crystal & symmetry & system & method & remark & electron affinity χ [eV] & measured \\
\hline
SnGeSi₄ & P3m1 & (112̄0)-oriented surface, d_slab = 6.1 Å, hydrogen termination & HSE06@PBE & - & 3.08 & - \\
B1 ScN & - & (0 0 1)-oriented surface, slab thickness = 11.3 Å & PBE & - & 3.52 & - \\
Hg2SSe & P3m1 & (11-20) surface, 6.4 Å film & PW91 & - & 4.25 & - \\
FeNiGeSi & P2₁ & (1 0 0)-oriented surface, slab thickness = 4.5 Å & PBE & doubtful & 4.67 & - \\
strontium cadmium fluoride (SrCdF₄) & R3̄m & (112̄0)-oriented surface, slab thickness = 7.9 Å & LDA & - & 3.09 & - \\
gadolinium gallium oxide (GdGaO₃) & C2/m & (0 0 1)-oriented surface, slab thickness = 17.3 Å & PBEsol & - & 3.63 & - \\
chalcopyrite BeSnP₂ & - & (1 1 0)-oriented surface, slab thickness = 3.8 Å & HSE06@PBE & - & 4.15 & - \\
Bi₂O₂Se & I4/mmm & (1 0 1)-oriented surface, slab thickness = 7.5 Å & HSEsol & - & 2.92 & - \\
Ge2AsP & Cm & sheet, 2 layers & revPBE+D3(BJ) & doubtful & 3.75 & - \\
rutile SnO₂ & P4₂/mnm & (1 0 0)-oriented surface, slab thickness = 12.1 Å & PBEsol & - & 6.72 & SnO2 (P42/mnm): electron affinity 4.8 eV \\
ordered Cd₀.₅Hg₀.₅S & P3m1 & (112̄0)-oriented surface, slab thickness = 4.2 Å & HSE06@PBE & - & 3.84 & - \\
SnGePBr & - & sheet & PBE & - & 4.33 & - \\